DFT results

[HSE06] N vacancy near the interface of SiO2 on Si3N4 (model 2), a-Si3N4 side, 1.2 Å from interface 2, site with 3 Si nearest neighbors (remark: one site in one model; the defect moves or rebonds away from this site; this method missed its lab check): +1/-1 trap level above the valence band edge of amorphous Si3N4 = 2.15 eV, energy from the +1/-1 transition level up to the amorphous Si3N4 CBM = 2.30 eV, +1/-1 trap level above the valence band edge of amorphous SiO2 = 4.77 eV, energy from the +1/-1 transition level up to the amorphous SiO2 CBM = 2.71 eV